DFT results

GaN (wurtzite), Be content 8.33% and Ge content 8.33% of cation sites, zero stress, one Ga40Be4Ge4N48 special quasirandom structure (SQS) / GGA-PBEsol (remark: not checked against measurements) / static k value perpendicular to the c-axis at fixed strain 10.31 / static dielectric tensor component ε_33 at fixed strain 11.58
AlN (wurtzite), La content 8.33% of all cation sites, adjacent basal planes filled in turn by La, σ = 0, Al44La4N48 supercell / HSE / static k value perpendicular to the c-axis at fixed strain 9.49 / static dielectric tensor component ε_33 at fixed strain 10.79
hexagonal wurtzite Al0.75Sc0.25N having Be on 12.5% of its cation sites and compensating vacancies on 4.17% of its N sites, zero stress, one Al30Sc12Be6N46 special quasirandom structure (SQS) / HSE / static k value perpendicular to the c-axis at fixed strain 9.42 / static dielectric tensor component ε_33 at fixed strain 21.43
GaN (wurtzite), Ca content 8.33% and Hf content 8.33% of cation sites, (0001) film, +2% biaxial strain, one Ga40Ca4Hf4N48 SQS / r²SCAN (remark: not checked against measurements) / static k value perpendicular to the c-axis at fixed strain 11.05 / static dielectric tensor component ε_33 at fixed strain 12.86
hexagonal wurtzite Al0.75Sc0.25N having Mg on 6.25% of its cation sites and compensating vacancies on 2.08% of its N sites, zero stress, one Al33Sc12Mg3N47 special quasirandom structure (SQS) / HSE / static k value perpendicular to the c-axis at fixed strain 8.98 / static dielectric tensor component ε_33 at fixed strain 12.60
AlN (wurtzite), Zn content 16.7% and Ti content 16.7% of cation sites, (0001) film, -2% biaxial strain, one Al32Zn8Ti8N48 SQS / LDA (remark: not checked against measurements) / static k value perpendicular to the c-axis at fixed strain 10.12 / static dielectric tensor component ε_33 at fixed strain 12.04
wurtzite GaN doped with 33.3% In on the cation sites, zero stress, one Ga32In16N48 special quasirandom structure (SQS) / r²SCAN (remark: not checked against measurements) / static k value perpendicular to the c-axis at fixed strain 10.78 / static dielectric tensor component ε_33 at fixed strain 11.97
hexagonal wurtzite GaN having Ca on 6.25% of its cation sites and compensating vacancies on 2.08% of its N sites, zero stress, one Ga45Ca3N47 special quasirandom structure (SQS) / GGA-PBEsol (remark: not checked against measurements) / static k value perpendicular to the c-axis at fixed strain 10.81 / static dielectric tensor component ε_33 at fixed strain 12.11
AlN (wurtzite), Sr content 12.5% and Ge content 12.5% of cation sites, zero stress, one Al36Sr6Ge6N48 special quasirandom structure (SQS) / r²SCAN+rVV10 / static k value perpendicular to the c-axis at fixed strain 9.41 / static dielectric tensor component ε_33 at fixed strain 10.47
wurtzite AlN with Y on 16.7% of the cation sites, (0001) film at 0% biaxial strain, one quasi-random Al40Y8N48 cell / GGA-PBEsol (remark: not checked against measurements) / static k value perpendicular to the c-axis at fixed strain 9.68 / static dielectric tensor component ε_33 at fixed strain 12.12
wurtzite AlN with Zn on 6.25% of the cation sites and W on 2.08% of the cation sites, stress-free, one quasi-random Al44Zn3WN48 cell / r²SCAN+rVV10 / static k value perpendicular to the c-axis at fixed strain 8.24 / static dielectric tensor component ε_33 at fixed strain 10.09
wurtzite AlN doped with 33.3% La on the cation sites, (0001) film, +2% biaxial strain, one Al32La16N48 SQS / r²SCAN (remark: not checked against measurements) / static k value perpendicular to the c-axis at fixed strain 16.66 / static dielectric tensor component ε_33 at fixed strain 19.06